Calculated properties

CTi2 [P-3m1], on the lattice of CV2 | hybrid DFT (HSE06) | bulk modulus: 309 GPa
Nb-Ni-Al compound NbNi2Al5 [I4/mmm] | MACE-MPA-0 (machine-learned potential) | bulk modulus: 150 GPa
V-Mo-Ru compound V5MoRu4 [P4/mmm] | DFT (r2SCAN) | bulk modulus: 264 GPa
fcc Co | vdW-DF-cx | bulk modulus: 232 GPa [observed: bulk modulus 187 GPa (fcc)]
TiMnFePt [Pmmm] | MACE-MPA-0 (machine-learned potential) (remark: doubtful: it relaxed to a cell whose proportions differ from the given one's by over 8%) | bulk modulus: 170 GPa
MgSc2SiSe6 [R-3] | SevenNet-l3i5 (machine-learned potential) | bulk modulus: 51 GPa
Mg2Cd3S3Te2 [R3m] | PET-OMAD-S (machine-learned potential) | bulk modulus: 48 GPa
Fe-Co-Mn compound Fe4CoMn4 [I4/mmm] | SevenNet-l3i5 (machine-learned potential) | bulk modulus: 251 GPa
U-Co-Pt-Pb compound U2CoPtPb [Pmc21] | PET-OMat-S (machine-learned potential) | bulk modulus: 105 GPa
cadmium germanide (CdGe2) [R-3m], on the lattice of MgGe2 | DFT-PBEsol | bulk modulus: 76 GPa
Ti-Cr-Ga compound TiCr2Ga5 [I4/mmm] | PET-OMat-S (machine-learned potential) (remark: not the ground state) | bulk modulus: 69 GPa
Zr4HfSiN2 [P-6m2] | DFT-PBEsol | bulk modulus: 157 GPa
rubidium strontium antimonide (RbSrSb) [P63/mmc], on the lattice of KSrSb | DFT (LDA) | bulk modulus: 36 GPa
Be2Ge2P3Sb [C2], on the lattice of Be2Ge2P3As | DFT-PBEsol | bulk modulus: 102 GPa
scandium iridium oxide (Sc3IrO) [R-3c] | SevenNet-0 (machine-learned potential) | bulk modulus: 103 GPa
Cu-Fe-Pd-Ni compound Cu3FePdNi3 [P4mm] | SevenNet-l3i5 (machine-learned potential) | bulk modulus: 136 GPa